ordered Rb₀.₂₅K₀.₇₅I (No. 221) | PBE | E_mix (ref. KI and RbI, both Fm3̄m) 5.134 meV per atom